We ran HSE on N on O's site next to Ta on Hf's site in HfO2 in Pca21 (charge +1, spin 1/2, on the O site with 3 Hf at a mean 2.10 Å, about C1 symmetry, nucleus: Hf with 6 O at 2.03 to 2.24 Å and 1 N at 2.26 Å, 2.26 Å from the atom with the most spin) (remark: hardly checked against measurements for such a metal; the electron may be partly the host's own; the isotropic part lacks core polarization) and found that its ¹⁷⁷Hf principal hyperfine coupling constant (smallest in magnitude) is -17.1 MHz, its ¹⁷⁷Hf principal hyperfine coupling constant (middle by magnitude) is -17.2 MHz and its largest-magnitude principal value of the ¹⁷⁷Hf hyperfine tensor is -18.3 MHz.

We ran GGA-PBEsol on TiO2 in I41/amd (anatase structure, in tension along [001], other stresses relaxed) (remark: past the first instability in r2SCAN) and found that its tensile Cauchy stress σ at a strain of 17.5% is 16.0 GPa, its tensile Cauchy stress σ at a strain of 20% is 17.2 GPa, its tensile Cauchy stress σ at a strain of 22.5% is 17.7 GPa, its tensile Cauchy stress σ at a strain of 25% is 17.4 GPa and its tensile Cauchy stress σ at a strain of 27.5% is 16.4 GPa.

We ran HSE06 ΔSCF on r²SCAN+rVV10 geometries on an O atom (in C9H21O3Ti; bonded to C and Ti; one of 2 alike) of the adsorbed product of the step O-H* + Ti(OiPr)4 → O-Ti(OiPr)3* + iPrOH on hydroxylated m-ZrO₂(001) at a bridging OH coverage of 7.5 nm⁻² (adsorbed at an areal density of 0.93/nm²) (remark: its lab check passed, but had no case like this; the product may have lower forms) and found that its O 1s BE (vs. E_vac of the adsorbate-free surface, one-point calibration to experiment) is 535.81 eV and its oxygen 1s core-electron binding energy shift (ΔCEBE) from the same level in the substrate is 0.76 eV.

We ran RPBE on r²SCAN geometries on a recoiling B atom in BN (h-BN structure, bonded to 3 N, 192-atom cell, 0 K, r2SCAN+rVV10 lattice parameters, PKA direction [1 -0.49 -0.51 -0.02] in four-index notation, 31° off-bond, 0.1 Å impact parameter on the B atom 2.5 Å ahead, individual trajectory, recoil energy 67.5 eV) (remark: not checked against measurements) and found that its total formation energy of the relaxed residual defects is 13.79 eV.

When the aqueous cleavage of the Al-O bond of Al(OH)2(H2O)-OSi(OH)3 (a cluster model of a silicate of Al) by water (helped by NH3) (hydrolysis reaction, 3 additional explicit waters, etchant concentration 1 mol/L) is calculated with LC-ωPBE-D3(BJ)/SMD//B3LYP-D4 (remark: this method missed its lab check; the metal has fewer neighbors than in many solids, so may react far more easily than its film; the metal may hold too few waters; ωB97M-V's barriers on metals are below measured ones; forms with a further bridge, which can be much lower, were left out), the activation free energy at 25 °C (largest rise from the reactants or any earlier minimum) is 70.6 kJ mol⁻¹ and the log10 of the Eyring rate constant per bond (s⁻¹) at 25 °C and 1 M etchant is 0.4.

We ran B2GP-PLYP-D3(BJ)//ωB97X-D3(BJ) on the gas-phase dissociative ionization e⁻ + RuH(hfac)(CO)2 → RuH(CO)2⁺ + hfac + 2 e⁻ (hfac: hexafluoroacetylacetonato) (remark: not checked against measurements) and found that its 0 K thermochemical threshold energy is 12.57 eV.

We ran PBE0-D3(BJ) on r²SCAN+rVV10 geometries on the reaction Te-O + H2O → Te-OH + H-O of one molecule with one Te-O bond in vitreous TeO₂ (single site chosen for a low-energy product: bond length 1.88 Å, Te under attack with 3 O neighbors, departing O with 2 Te neighbors and a bond angle of 129°) (remark: the same calculation in r2SCAN+rVV10 missed its lab check on reaction energies; a learned potential made the glass; the molecule splits at another bond first; the attacked bond doesn't fully break) and found that its product-state energy with the free molecule plus empty glass as the zero of energy (negative = more stable) is -0.67 eV.

When an O atom (bonded to 1 In and 2 Ga; 3.05 Å from the defect) at an O vacancy (charge 0; the missing O was bonded to 3 Ga; nearest metals Ga at 1.5 Å, Ga at 1.6 Å, Ga at 2.1 Å, Ga at 3.3 Å and Ga at 3.4 Å) in amorphous In-Ga-O with In:Ga = 1:5 is calculated with r²SCAN (remark: not checked against measurements; a learned potential made the glass; with the core hole its sign may differ), the O 1s binding energy shift in the initial-state approximation, relative to the O mean in the pristine film is -0.11 eV and the ΔEB(O 1s, initial state) with respect to the same site in the defect-free cell is -0.27 eV.

When the gas-phase dissociative electron attachment e⁻ + Nb(O)H(OiPr)2 → NbH(OiPr)2⁻ + O is calculated with r²SCAN-D4//ωB97X-D3(BJ) (remark: not checked against measurements; a ground state's spin is unsure), the 0 K thermochemical threshold energy is 7.60 eV.

When solid Pt(C8H11O2)2 (C8H11O2 has SMILES CC(=O)C1=C([O-])CCCC1) (molecular crystal, space group Pbca, 4 formula units per primitive cell, hypothetical packing copied from the Pd analogue) is calculated with rev-vdW-DF2 (remark: this method missed its lab check on differences between like compounds; this functional's sublimation energies depend on the pseudopotentials), the magnitude of the static lattice energy (vibrations neglected) is 169.5 kJ mol⁻¹, the latent heat of sublimation at 298 K, estimated by subtracting 2RT from the static energy is 164.5 kJ mol⁻¹, the E_coh (relative to isolated molecules at the in-crystal geometry) is 172.2 kJ mol⁻¹ and the monomer relaxation energy E(optimized) − E(crystal geometry) is -2.8 kJ mol⁻¹.

We ran r²SCAN on interstitial N in Ni2Al3 in P-3m1 (another low site, N next to 4 Al, host Ni displaced off the lattice sites, 1.32 Å from the nearest ideal Ni site) (remark: not checked against measurements; the lowest interstitial has a host atom off its site, which may take a high barrier to reach) and found that its site energy relative to the r2SCAN minimum, N surrounded by 4 Al with displaced host Ni, ZPE-uncorrected is 0.03 eV.

We ran detailed balance with unit sticking on r²SCAN+rVV10//rev-vdW-DF2 on cyclo-C(CCH₂)CHCHCHCH/CoSi₂(110) (Co/Si termination) (remark: the same calculation in rev-vdW-DF2 missed its lab check on binding energies) and found that its desorption rate constant at 200 °C, log10(k/s⁻¹) is -15.7, its desorption rate constant at 300 °C, log10(k/s⁻¹) is -9.5 and its desorption rate constant at 400 °C, log10(k/s⁻¹) is -5.1.

When an O atom (bonded to 1 In, 1 Ga and 1 Zn; 2.98 Å from the defect) (the lower in coupling of 2 such) at an O vacancy (charge 0; the missing O was bonded to 3 In and 1 Zn; nearest metals Zn at 1.9 Å, In at 1.9 Å, In at 2.1 Å, In at 2.3 Å and Ga at 3.3 Å) in In-Ga-Zn oxide (amorphous, 2:1:3 metal atomic ratio) is calculated with HSE06 on r²SCAN geometries (remark: such values missed their lab check; a learned potential made the glass), the ¹⁷O NMR quadrupolar coupling parameter C_Q is 5.04 MHz.

We ran PBEsol on r²SCAN+rVV10 geometries on SrTiO₃ (perovskite, 8 f.u. cell, 2 Pb in place of Sr) (one stress-free SQS supercell, Pm symmetry, apc ≤ bpc ≤ cpc) (remark: not checked against measurements) and found that its site-averaged aa component of the Pb Born effective charge tensor is 3.40 e, its average Born dynamical charge of Pb along b is 3.45 e, its site-averaged BEC of Pb along c is 3.76 e, its site-averaged aa component of the Sr Born effective charge tensor is 2.63 e, its average Born dynamical charge of Sr along b is 2.65 e and its site-averaged BEC of Sr along c is 2.58 e.

We ran transition-state theory on HSE06-D3(BJ)//r²SCAN+rVV10 on the reaction O-Fe(C5H5)* + N2H4 → O-Fe(NHNH2)* + CpH (co-reactant's ligand exchange; following O-H* + FeCp2 → O-Fe(C5H5)* + CpH; the grafted Fe is bonded to one O and one OH of the surface) on hydroxylated (101) surface of α-cristobalite SiO₂, 4.9 OH nm⁻², all single silanols (1.63 nm² surface cell) (remark: r2SCAN+rVV10 missed its lab check on barriers; a lower path may exist; the products lie above the transition state) and found that its log10 r (r in s⁻¹ per free site), from the gas phase at 1 Torr and 200 °C is -2.8, its log10 r (r in s⁻¹ per free site), from the gas phase at 1 Torr and 300 °C is -2.2, its log10 r (r in s⁻¹ per free site), from the gas phase at 1 Torr and 400 °C is -1.7, its log10 of the rate coefficient in s⁻¹ for crossing the barrier out of the adsorbed state at 100 °C is -5.9, its log10 of the rate coefficient in s⁻¹ for crossing the barrier out of the adsorbed state at 200 °C is -2.1 and its log10 of the rate coefficient in s⁻¹ for crossing the barrier out of the adsorbed state at 300 °C is 0.4.

We ran HSE on a Ga vacancy near the interface of SiO2 on GaN(1-100) (3.4 Å into the GaN from interface 2, at a site bonded to 4 N) (remark: one site in one model; a broken-symmetry spin state) and found that its total spin moment in charge state +1 is 0.00 μB, its d_min(N–N) across the vacancy, q = +1 is 3.54 Å and its largest Hirshfeld-projected spin on any one atom, an N atom, charge state +1 is 0.79 μB.

We ran HISS on a Zn_Ga center in beta-Ga₂O₃ (Ga site with 4 O ligands, mean bond length 1.84 Å, net spin moment 2 μB when the charge is +1 and 1 μB when it is 0, metastable geometry at charge 0) (remark: this method missed its lab check) and found that its charge-state transition level (+1/0) referenced to the VBM is 1.23 eV and its charge-state transition level (+1/0) under the CBM is 4.16 eV.

When an added boron atom in amorphous WN (in one cell, at the most stable site, with nearby atoms N 1.45, N 1.47, N 1.48, W 2.50, W 2.69, W 2.82, W 2.92 Å away) is calculated with r²SCAN (remark: a most stable site has a host atom moved to another place, and a lower one may have been missed; a learned potential made the glass), the lowest of the three B vibrational frequencies with host atoms fixed is 470 cm-1, the partial-Hessian vibrational frequency (only the B atom displaced, middle of three modes) is 901 cm-1 and the vibration frequency of the stiffest of the three boron modes in a static host is 995 cm-1.

When the reaction of Ti(N(CH₃)₂)4 with SiH₂Cl₂ in the gas phase to give TiH(N(CH₃)₂)3 and SiHCl₂N(CH₃)₂ is calculated with ωB97X-D3(BJ), the length of the newly formed Ti–H bond in the first product is 1.73 Å, the MBO of the newly formed Ti–H bond in product 1 is 0.92, the charge on Ti in the first product from Hirshfeld population analysis is 0.43 e, the Si-N bond length in the second product (bond formed by the reaction) is 1.69 Å, the Mayer's bond order for the new silicon-nitrogen bond in the second-listed product is 1.24 and the Hirshfeld charge of the silicon atom in the second product is 0.37 e.

We ran rev-vdW-DF2 on Zn(C₂H₅)₂ adsorbed on the W (110) facet (remark: some starts fell apart, so it may be short-lived) and found that its adsorption zero-point energy difference, adsorbed minus free state is -0.03 eV, its net atoms-in-molecules (AIM) charge of the adsorbate is -0.37 e, its work function change upon adsorption at one adsorbate per 1.14 nm² is -0.49 eV and its harmonic ν_max of the adsorbate is 2999 cm-1.

We ran HSE on Zn on Ga's site next to a vacancy of Ga in wurtzite GaN in P63mc (charge -1, spin 3/2, about C1 symmetry, nucleus: Ga with 4 N at 1.93 to 1.95 Å, 5.16 Å from the atom with the most spin) (remark: the isotropic part lacks core polarization) and found that its smallest-magnitude principal value of the ⁶⁹Ga hyperfine tensor is -31.3 MHz, its middle principal value of A(⁶⁹Ga) by magnitude is -34.0 MHz and its ⁶⁹Ga principal hyperfine coupling constant (largest in magnitude) is -34.9 MHz.

When an O atom (in C2HF3O2; bonded to C, and to Si of the surface) of reacted CF3COOH (inserted into a surface Si-N bond) on a-Si₂N₂O with 1.7 NH₂/nm², 3.4 OH/nm² and 3.4 NH/nm² (adsorbed at an areal density of 0.85/nm²) is calculated with PBEsol ΔSCF on r²SCAN+rVV10 geometries (remark: its lab check passed, but had no case like this; one small patch, and a learned potential made the glass; the surface is metastable, as it has a lower form; other products may be lower), the O 1s BE (vs. E_vac of the adsorbate-free surface, one-point calibration to experiment) is 537.53 eV and the oxygen 1s core-electron binding energy shift (ΔCEBE) from the same level in the substrate is 1.18 eV.

When gaseous MoCl4(OtBu) (name: (tert-butoxo)tetrachloromolybdenum) is calculated with G0W0@ωB97X-D3(BJ)//ωB97X-D3(BJ) (remark: not checked against measurements), the binding energy of the occupied level numbered 13 from the HOMO, degenerate sets counted once is 13.7 eV, the binding energy of the occupied level numbered 14 from the HOMO, degenerate sets counted once is 13.9 eV, the binding energy of the occupied level numbered 15 from the HOMO, degenerate sets counted once is 14.2 eV, the binding energy of the occupied level numbered 16 from the HOMO, degenerate sets counted once is 14.3 eV, the binding energy of the occupied level numbered 17 from the HOMO, degenerate sets counted once is 14.8 eV and the binding energy of the occupied level numbered 18 from the HOMO, degenerate sets counted once is 15.3 eV.

When the (Be_Ga–Ga_As) defect complex in cubic AsGa (charge +1, atom: As with 1 Be at 2.22 Å and 3 Ga at 2.47 to 2.52 Å, 2.2 Å from the defect) is calculated with r²SCAN ΔSCF (remark: such values missed their lab check; the ground state's spin is unsure; one k-point can split like atoms by about 0.3 eV), the EB(As 3d) − EB(As 3d, perfect crystal) is 0.10 eV, the initial-state term of ΔEB(As 3d) (defective minus perfect crystal) is 0.14 eV and the final-state contribution to the As 3d core-level shift relative to the perfect crystal is -0.04 eV.

When solid C3H12BN (SMILES [BH3-][NH2+]CCC) (molecular crystal, space group P21/c, 4 formula units per primitive cell) is calculated with rev-vdW-DF2, the density ρ is 0.872 g/cm³, the unique-axis lattice constant is 8.514 Å and the lowest zone-centre optical phonon wavenumber is 29 cm-1.

When a Si atom (bonded to 4 O at 1.56 to 1.76 Å; 3.8 Å from the defect's centre; 0.3 Å into the amorphous Al2O3 from the interface) at an O vacancy with added 2 H (charge +4; 2.4 Å into the amorphous Al2O3 from the interface) in a stack of amorphous Al₂O₃/amorphous SiO₂ heterostructure is calculated with r²SCAN ΔSCF on HSE06 geometries (remark: atoms' shifts narrowly missed their lab check; one small model of the interface; includes a wider rearrangement of the stack; an unsure alignment; atoms move off their sites; the passivant doesn't stay bonded at the defect; the frozen core made Si's shifts 12% too large in test molecules), the Si 2p BE shift vs. the same atom without the defect is 2.45 eV.

When Ni replacing Si at the NiSi₂(111)/α-quartz SiO₂(0001) coincidence interface (Si-terminated NiSi₂, O-terminated SiO₂) (antisite at an Si site, 3.5 Å from the interface plane, 0.88 nm² of interface per antisite, matching 7:4 surface unit cells, rotated 19.1°, SiO₂ at 2.4% and 2.4% strain) is calculated with r²SCAN (remark: not checked against measurements; an idealized interface, with no sites tried inside the SiO2; the partner has distorted), the E_seg relative to a substitutional site in bulk NiSi₂ (negative if bound) is 0.97 eV.

When F on O's site next to Y on Zr's site in ZrSiO4 in I41/amd (in its lowest form at each charge) is calculated with HSE (remark: the supercell may bias an open shell's anisotropy; not checked against measurements), the dE_f/dε_∥ ((001) biaxial strain, tension positive, charge state +1, EF = E_VBM) is -148 meV/%, the dE_f/dε for uniaxial stress ∥ [100] (ε > 0 in tension, q = +1, EF = E_VBM, min. over orientations) is -93 meV/% and the max ∂E_form/∂ε for [100] uniaxial stress, tension positive, maximum taken over orientations, charge state q = +1, εF = VBM is -49 meV/%.

We ran r²SCAN+rVV10//rev-vdW-DF2 on the reaction Rh(C2H4)2(acac)* → Rh(CH3C(O)CHC(CH2)O)(C2H4)2* + H* on Rh(211) precovered with 7.9 O per nm² (1.78 nm² cell, acac: acetylacetonate) (remark: the same calculation in rev-vdW-DF2 missed its lab check on clean surfaces' barriers; the surface itself rearranges; the slab's lower magnetic state isn't used) and found that its activation energy from the adsorbed reactant is 1.46 eV.

We ran a mean-field microkinetic model on rev-vdW-DF2 (worse than guessing on published processes) on thermal ALD, film: Al₃Sc, starting surface: Al₃Sc(111), mixed Al/Sc termination, pulse sequence: ScI₃, AlI₃, H₂ (doses: 10 Pa for 2 s then 100 Pa for 10 s then 100 Pa for 10 s, with 5 s purges) (remark: this model missed its lab check; no growth of Al3Sc, with solid ScI3 favoured; that may be false, as this functional puts deposition too far uphill; growth may be false, as a reactant would probably just condense) and found that its net areal density of Al atoms added per cycle at 200 °C is -0.0073 atoms/nm².

We ran r²SCAN+rVV10 on an isolated Ni adatom on strained Mo(110) (in-plane εxx = εyy = −1.5%) (remark: this method missed its lab check on metal adatoms) and found that its adsorption energy referenced to the isolated gas-phase atom (negative if bound) is -4.490 eV.

We ran rev-vdW-DF2 on cyclo[CCCHCHCHCH] adsorbed on Ir(100) and found that its shortest C–Ir bond length between adsorbate and surface is 2.03 Å and its longest C-C bond length in the adsorbate is 1.45 Å.